Relaxed structures from a DFT study of a Si vacancy near the interface of SiO2 on Si(001) (model 3)

They can include metastable forms and reference structures, such as a clean host or a free molecule. Learned potentials proposed many of the starting structures, and made any amorphous part.

A periodic cell (H12O138Si265, charge -2), relaxed in HSE06:
415
Lattice="10.8886 10.8886 0 -10.8886 10.8886 0 0.5359 0.1607 30.0152" pbc="T T T"
O -8.077 8.192 0.166
O 2.808 8.189 0.168
O -2.581 2.709 0.277
O -2.571 13.589 0.266
Si 1.655 7.1 0.629
Si -6.96 9.315 0.642
Si 3.934 9.306 0.638
Si 4.402 15.009 0.644
Si 1.663 17.987 0.625
Si 1.284 1.285 0.732
Si 1.289 12.167 0.734
Si -6.478 14.998 0.664
Si -3.436 7.379 0.793
Si -1.741 9.103 0.757
Si -3.639 12.446 0.793
Si 7.239 12.457 0.805
Si -3.431 18.262 0.798
Si -1.744 19.995 0.763
Si -1.469 3.777 0.864
Si -1.452 14.652 0.853
Si 2.821 5.412 1.869
Si 2.822 16.305 1.864
Si -2.581 5.52 1.999
Si -5.317 8.207 1.958
Si 0.082 8.205 1.992
Si 5.574 8.201 1.959
Si -8.072 10.911 1.989
Si 2.824 10.909 1.986
Si -2.566 16.396 1.99
Si 0.087 19.091 1.983
Si -2.588 10.839 2.113
Si 8.294 10.842 2.115
Si -5.216 13.644 2.079
Si 5.658 13.662 2.074
Si 0.039 2.613 2.191
Si 0.047 13.498 2.192
Si 1.482 4.081 3.332
Si -6.677 6.763 3.274
Si 4.216 6.76 3.279
Si -6.673 12.263 3.343
Si 4.213 12.27 3.338
Si 1.484 14.975 3.325
Si -3.931 4.171 3.417
Si -1.187 6.788 3.396
Si -9.443 9.559 3.362
Si -4.056 9.564 3.418
Si 1.446 9.565 3.363
Si 6.833 9.562 3.419
Si -3.913 15.045 3.415
Si -1.176 17.671 3.388
Si -1.261 12.153 3.532
Si 9.622 12.154 3.533
Si 2.839 8.147 4.649
Si 0.148 5.423 4.745
Si -5.359 5.472 4.742
Si -2.629 8.164 4.706
Si -8.046 13.616 4.705
Si 2.839 13.623 4.698
Si -5.34 16.35 4.735
Si 0.158 16.311 4.746
Si -2.62 19.045 4.695
Si 2.841 19.032 4.65
Si -2.622 2.734 4.76
Si 0.133 10.844 4.832
Si -5.368 10.921 4.778
Si 5.518 10.925 4.769
Si -2.604 13.618 4.773
Si 0.13 21.724 4.827
Si -1.237 4.067 6.096
Si -4.001 6.835 6.094
Si 1.501 6.806 6.067
Si -6.729 9.507 6.07
Si -1.282 9.498 6.119
Si 4.16 9.515 6.064
Si -9.4 12.249 6.098
Si -3.988 12.274 6.118
Si 1.485 12.272 6.098
Si 6.897 12.275 6.111
Si -6.693 14.972 6.079
Si -1.217 14.959 6.106
Si 4.188 14.969 6.084
Si -3.968 17.703 6.087
Si 1.513 17.687 6.074
Si -1.271 20.368 6.115
Si -2.647 5.427 7.408
Si 2.839 5.445 7.442
Si 0.104 8.138 7.43
Si 5.541 8.178 7.431
Si -8.067 10.862 7.448
Si 2.821 10.887 7.434
Si 8.259 10.881 7.443
Si -2.604 16.319 7.435
Si 0.112 19.005 7.438
Si 0.101 2.693 7.455
Si -5.353 8.204 7.478
Si -2.622 10.9 7.471
Si -5.34 13.628 7.459
Si 0.123 13.605 7.482
Si 5.529 13.61 7.461
Si 2.849 16.329 7.461
Si -1.301 6.791 8.746
Si 1.458 4.068 8.774
Si 4.202 6.805 8.803
Si 1.442 9.538 8.774
Si 6.899 9.527 8.8
Si -6.705 12.244 8.775
Si 4.183 12.228 8.807
Si 9.625 12.215 8.823
Si -1.264 12.258 8.842
Si -3.964 14.973 8.811
Si 1.489 14.967 8.825
Si 6.904 14.96 8.803
Si -1.231 17.651 8.803
Si 4.2 17.693 8.836
Si 1.45 20.382 8.795
Si -4.012 9.593 8.856
Si 2.815 2.691 10.117
Si 0.027 5.403 10.067
Si -2.629 8.167 10.125
Si 2.805 8.188 10.119
Si -2.641 19.001 10.11
Si 5.575 5.452 10.16
Si 0.107 10.879 10.172
Si 5.523 10.869 10.174
Si -5.353 11.01 10.235
Si -2.6 13.65 10.213
Si 2.853 13.597 10.175
Si 8.228 13.569 10.171
Si 0.113 16.29 10.188
Si 5.587 16.333 10.185
Si 2.81 19.047 10.184
Si 0.087 21.711 10.172
Si 1.341 6.823 11.348
Si 4.159 4.075 11.446
Si -1.287 4.058 11.481
Si -3.93 6.81 11.541
Si -1.315 9.539 11.495
Si 4.178 9.495 11.538
Si -6.717 9.567 11.498
Si -9.404 12.191 11.476
Si 1.491 12.234 11.523
Si 4.234 14.958 11.533
Si -3.869 17.596 11.534
Si 1.462 17.648 11.548
Si -1.293 20.313 11.494
Si 6.86 12.219 11.566
Si -4.025 12.429 11.648
Si -1.272 15.02 11.599
Si 2.687 5.454 12.616
Si 0.065 2.637 12.758
Si 5.554 8.041 12.796
Si 0.033 8.113 12.793
Si -5.318 8.226 12.811
Si 8.178 10.732 12.837
Si -2.687 10.906 12.835
Si -2.557 5.436 12.918
Si -8.094 10.845 12.911
Si 2.847 10.89 12.912
Si 0.121 13.582 12.857
Si 2.893 16.313 12.894
Si -0.035 18.883 12.893
Si 5.555 13.636 12.976
Si -2.851 16.052 13.033
Si -5.437 13.841 13.079
Si 1.455 4.036 14
Si 4.136 6.61 14.007
Si 1.454 9.399 14.096
Si 9.58 12.133 14.052
Si -1.322 12.238 14.144
Si 1.378 20.268 14.118
Si -4.013 9.545 14.241
Si 1.537 14.914 14.216
Si 4.274 17.766 14.183
Si -1.179 6.77 14.32
Si 6.818 9.381 14.261
Si -6.712 12.212 14.269
Si 4.187 12.266 14.35
Si 6.967 15.027 14.324
Si -1.396 17.487 14.293
Si -5.958 15.404 14.882
Si 0.019 10.74 15.342
Si 3.067 3.054 15.382
Si 2.89 8.082 15.395
Si 10.866 10.708 15.406
Si -2.641 13.682 15.438
Si 0.333 5.364 15.547
Si 8.396 13.538 15.492
Si 2.813 19.048 15.505
Si -5.12 5.752 15.635
Si -2.617 8.179 15.591
Si 5.579 10.867 15.628
Si 0.164 16.222 15.579
Si 8.096 7.974 15.696
Si -5.265 10.958 15.684
Si 3.04 13.832 15.73
O 1.094 11.724 16.095
O -9.853 11.665 16.221
Si -0.729 3.637 16.691
Si -0.808 14.428 16.724
Si 2.021 6.502 16.846
Si 4.036 9.548 16.809
Si -6.849 9.63 16.84
Si 9.3 9.639 16.847
Si -1.432 9.709 16.849
Si 4.213 15.498 16.832
Si 1.769 17.416 16.837
O 2.431 2.796 16.921
Si 7.263 12.015 16.874
Si -3.452 12.065 16.901
Si 5.04 5.351 17.039
Si 0.961 2.098 17.151
Si -3.939 7.12 17.227
Si 0.839 12.874 17.213
O 2.369 13.45 17.227
O 3.448 5.79 17.312
O -2.496 10.813 17.447
O 8.313 10.852 17.381
O 2.996 16.464 17.38
Si 6.77 7.011 17.488
H 3.027 10.426 17.462
H -7.759 10.518 17.616
H -1.137 4.013 18.058
O -0.746 8.879 18.098
H -1.141 14.861 18.098
O 5.028 14.895 18.114
O -5.538 15.031 18.083
O 1.205 7.031 18.171
O 6.755 12.878 18.169
O 1.086 18.093 18.158
O -0.9 19.87 18.187
Si -5.482 8.529 18.341
O -3.959 12.871 18.257
Si 5.346 8.566 18.449
O 0.606 1.518 18.627
O 0.365 12.089 18.558
Si 6.326 14.286 18.837
O -3.309 4.437 18.873
O -1.258 6.382 18.916
Si -0.15 7.581 18.862
Si -4.379 14.28 18.911
Si -0.237 18.584 18.92
O -1.286 17.35 19.002
Si -2.844 5.996 19.085
O -3.129 15.3 19.13
O -4.889 9.805 19.216
O 5.909 9.889 19.26
Si -2.833 16.901 19.256
O -6.08 7.508 19.5
O 4.646 7.632 19.619
Si 0.13 1.342 20.147
Si 0.076 12.096 20.131
O -5.028 13.979 20.35
O 5.87 13.997 20.349
O 0.248 8.084 20.356
O 9.407 12.122 20.431
O 0.225 19.079 20.393
O -1.509 12.036 20.521
O -3.103 6.289 20.686
Si -5.206 10.381 20.694
O 0.738 10.734 20.733
O -10.134 10.831 20.703
O 0.704 13.455 20.713
Si 5.668 10.453 20.752
O -6.194 11.655 20.762
O 4.651 11.698 20.828
O -3.064 17.248 20.844
O 0.651 2.653 20.903
O -7.611 13.83 21.007
O 3.286 13.9 21.007
Si -6.276 7.652 21.099
Si 4.581 7.741 21.227
Si -6.143 13.21 21.203
Si 4.737 13.263 21.223
Si 0.083 9.372 21.314
O -3.813 10.856 21.343
O 7.087 10.98 21.291
Si 0.086 20.383 21.329
O 1.591 15.848 21.441
O 1.682 4.992 21.491
O -5.932 9.182 21.52
O -1.506 9.63 21.541
Si 8.648 11.204 21.545
O 3.093 18.123 21.457
O 5.02 9.251 21.64
O 9.392 9.769 21.558
Si -2.25 11.067 21.593
Si 1.808 14.23 21.578
Si 1.861 3.371 21.666
O 3.075 7.345 21.66
O -5.303 6.681 21.947
O 5.555 6.71 21.987
Si -3.808 6.11 22.135
Si -3.85 17.025 22.233
Si 2.359 16.971 22.313
Si 2.389 6.102 22.425
O -3.855 4.564 22.637
O 0.779 9.095 22.739
O -5.656 13.403 22.741
O -3.907 15.463 22.673
O 5.235 13.454 22.753
O 0.781 20.101 22.755
O 8.778 11.874 23.008
O -2.087 11.705 23.066
O 1.588 13.698 23.086
O 3.492 16.153 23.129
O 1.705 2.858 23.184
O 3.544 5.269 23.192
O -3.088 6.959 23.321
O 1.383 17.64 23.405
O 1.373 6.678 23.537
O -3.196 17.865 23.454
Si -4.663 14.357 23.587
Si 6.238 14.405 23.588
H 2.028 14.135 23.818
H 2.144 3.307 23.909
Si 0.681 18.995 23.919
Si 0.69 8.074 23.975
O -0.843 18.637 24.241
O -0.832 7.769 24.345
O -3.624 13.405 24.37
O 7.234 13.447 24.424
Si -2.761 12.046 24.48
Si 8.134 12.104 24.461
Si 3.993 5.099 24.719
Si -2.283 7.216 24.7
O -5.521 15.156 24.708
O 5.368 15.254 24.661
Si 3.947 16.007 24.657
Si -2.267 18.128 24.744
O -3.696 10.792 24.949
O 7.247 10.807 24.917
O 1.413 8.711 25.252
O 2.771 15.101 25.325
O 4.072 17.454 25.342
O 1.367 19.561 25.251
O 2.786 4.239 25.385
O 4.166 6.55 25.382
O -2.155 5.812 25.514
O -1.547 12.314 25.515
O 9.367 12.346 25.478
O -2.118 16.727 25.557
O -2.96 8.344 25.656
O 8.027 8.399 25.717
O -5.461 8.832 25.757
O 5.503 8.829 25.762
Si -4.009 9.546 25.939
Si 6.94 9.58 25.941
H -8.039 10.613 25.901
H 2.891 10.642 25.934
O 0.779 2.703 26.191
O 0.773 13.576 26.156
Si -6.352 7.654 26.443
Si -8.747 9.445 26.436
Si 2.188 9.463 26.449
Si 4.604 7.667 26.464
Si -0.719 2.237 26.633
Si -0.715 13.112 26.635
Si 2.045 14.456 26.615
Si 2.052 3.573 26.66
O -1.532 3.604 26.976
Si -1.913 5.185 26.986
O 3.28 8.397 27.044
O -1.513 14.488 26.982
Si -1.898 16.067 27.015
O -7.664 8.382 27.05
O 3.127 13.508 27.341
O -3.964 10.171 27.441
O 6.954 10.225 27.433
O -7.754 13.502 27.37
O 5.306 15.032 27.431
O -5.593 15.052 27.456
O 1.636 4.769 27.646
O -5.501 6.825 27.556
O 5.434 6.849 27.601
O 1.122 9.947 27.571
O 1.628 15.658 27.597
O 1.081 20.84 27.55
O -0.696 6.015 27.691
O -0.696 16.901 27.736
O -3.282 5.368 27.818
O 10.338 12.063 27.85
O -5.498 12.34 27.766
O 5.364 12.332 27.772
O -3.272 16.229 27.842
O -0.517 12.059 27.857
Si -6.304 13.71 28.045
Si 4.57 13.711 28.03
Si -4.847 16.332 28.142
Si 6.027 16.329 28.11
Si -4.733 11.112 28.512
Si 6.154 11.122 28.516
Si 0.568 5.525 28.587
Si 0.15 10.758 28.578
Si 11.018 10.769 28.57
Si 0.59 16.396 28.586
O -0.954 9.737 29.193
O 9.922 9.749 29.201
O 1.364 6.723 29.319
O -5.794 10.192 29.32
O 5.111 10.171 29.311
O 1.394 17.589 29.313
H -3.182 7.29 29.377
H -3.176 18.18 29.38
O -3.672 11.802 29.505
O 7.196 11.823 29.517
O -0.013 4.463 29.641
O -6.466 14.005 29.625
O 4.397 14.023 29.606
O 0.031 15.318 29.639
O -5.096 16.229 29.743
O 5.78 16.234 29.714
H 2.38 2.397 29.787
H 2.373 13.265 29.769
O 0.959 11.237 29.885
O -9.926 11.257 29.858
